{"compound": "Ta2CrFeRu2", "space_group": "C2/m", "system": "+3% uniaxial strain along [100]", "method": "DFT (r2SCAN)", "remark": "doubtful", "d_max from Ta to its first coordination shell [Å]": 3.099, "⟨ε⊥⟩ [%]": -0.773}
{"compound": "LaTaO4 (lanthanum tantalate)", "space_group": "Cmc21", "system": "+3% strain applied along the [100] axis", "method": "DFT (r2SCAN)", "d_max from Ta to its first coordination shell [Å]": 2.066, "⟨ε⊥⟩ [%]": -0.957}